{"compound": "Pu2Rh3Ga", "space_group": "R-3m", "method": "r2SCAN meta-GGA", "occupation n_4s per Ga atom": 1.0, "E_F-referenced center of mass of the occupied Ga 4s partial DOS [eV]": -7.44, "occupation n_4p per Ga atom": 2.0, "E_F-referenced center of mass of the occupied Ga 4p partial DOS [eV]": -3.15}
{"compound": "KAg₃ZrS₄", "space_group": "P4̄3m, no. 215", "method": "r²SCAN+rVV10 shifted to the HSE06 gap", "direct-transition absorption coefficient α(589 nm) [per μm]": 0.00, "ideal solar cell efficiency η (thickness L = 0.5 μm, direct absorption) [%]": 2.5}
{"compound": "LiGdP2S6", "space_group": "P-1", "method": "r²SCAN shifted to the HSE06 gap", "zero-frequency electronic refractive index": 2.30, "optical dielectric constant": 5.29, "589 nm refractive index": 2.40, "zero-frequency electronic birefringence Δn(0)": 0.211, "birefringence Δn at 589 nm": 0.236, "Abbe number": 17}
{"compound": "KAgZnCl₅", "space_group": "C2/c, no. 15", "method": "r²SCAN+rVV10", "mean net atomic charge of K from Bader analysis [e]": 0.87, "mean net atomic charge of Ag from Bader analysis [e]": 0.87, "mean net atomic charge of Zn from Bader analysis [e]": 1.18, "mean net atomic charge of Cl from Bader analysis [e]": -0.58}
{"compound": "SrMgSn₂", "space_group": "P4/mmm, no. 123", "method": "r2SCAN meta-GGA", "closest Mg–Sn contact distance [angstrom]": 3.36, "closest Sr–Sn contact distance [angstrom]": 3.36}
{"compound": "V₄ZnInC₂", "space_group": "P6̄m2, no. 187", "method": "r2SCAN meta-GGA", "bare conduction-electron plasma energy E_p [eV]": 2.75, "lowest of the three principal unscreened plasma energies [eV]": 2.43, "lowest plasmon energy [eV]": 13.23, "solar absorptance α_s (opaque) [%]": 45, "T_vis of a 10 nm film [%]": 20, "hyperbolic bandwidth [eV]": 0.00}
{"compound": "Nb3V2Mo3", "space_group": "Immm", "method": "r2SCAN meta-GGA", "stiffness matrix element C44 [GPa]": 107, "stiffness matrix element C55 [GPa]": 65.1, "stiffness matrix element C66 [GPa]": 44.3}
{"compound": "ZrFeC", "space_group": "P6̄2m, no. 189", "method": "r2SCAN meta-GGA", "average atomic basin volume of zirconium from Bader analysis [Å^3]": 11.7, "average atomic basin volume of iron from Bader analysis [Å^3]": 11.3, "average atomic basin volume of carbon from Bader analysis [Å^3]": 11.7}
{"compound": "La4Ni2Sn5", "space_group": "C2/m", "method": "r2SCAN meta-GGA", "volume-normalised absorption cross-section of a small spherical particle in water over 400–700 nm [μm²/μm³]": 14, "volume-normalised absorption cross-section of a small spherical particle in water over 700–1350 nm [μm²/μm³]": 5.0}
{"compound": "CdC₇H₂O₆·3H₂O", "space_group": "P1, no. 1", "method": "r2SCAN meta-GGA", "effective mass of electrons [m_0]": 5.90}
{"compound": "C₁₆H₁₂Ca₃N₂O₁₆", "space_group": "P1̄, no. 2", "method": "r²SCAN+rVV10 shifted to the HSE06 gap", "E_onset (direct absorption, α = 1/μm) [eV]": 4.41, "theoretical blueshift of the absorption onset from the bandgap [eV]": 0.13, "E_onset (direct absorption, α = 10/μm) [eV]": 4.96, "direct-transition absorption coefficient α(589 nm) [per μm]": 0.00, "ideal solar cell efficiency η (thickness L = 0.5 μm, direct absorption) [%]": 0.0}
{"compound": "Mn₂Pt₉Au", "space_group": "P4/mmm, no. 123", "method": "r²SCAN + SOC", "MAE per unit volume [MJ/m³]": -0.14, "MAE [meV per magnetic atom]": -0.082, "total spin magnetisation (μ₀M_spin) [T]": 0.62}